Computed values

r²SCAN predicts that the S-doped Σ3 (111)[1-10] coherent twin grain boundary of fcc Rh (on Rh sites, solute coverage 1.33 atoms/nm²) has a shortest S-Rh distance of 2.33 Å, a Bader charge of the S solute of -0.33 e and an expansion normal to the boundary, relative to the clean one of 0.02 Å.